| Compound | Symmetry | Method | Calculated largest energy gap near the Fermi level [eV] | Calculated energy of the lowest unoccupied state relative to the highest occupied state [eV] |
|---|---|---|---|---|
| Cs₃CoH₆ | Fm3̄m, No. 225 | hybrid DFT (HSE06) | 4.095 | 4.095 |